First-principles data

orthorhombic Ba2LaRuS3O3 (#42) by HISS (remark: doubtful: it includes the strain energy of another functional's geometry) -> E_mix (ref. Ba2LaRuO6 and Ba2LaRuS6, both Fm-3m) 65.48 meV/atom
tetragonal Ba2LaRuS5O (#107) by r²SCAN (remark: not the ground state; doubtful: the cell and its end members may not have kept one structure) -> E_mix (ref. Ba2LaRuO6 and Ba2LaRuS6, both Fm-3m) 8.010 meV/atom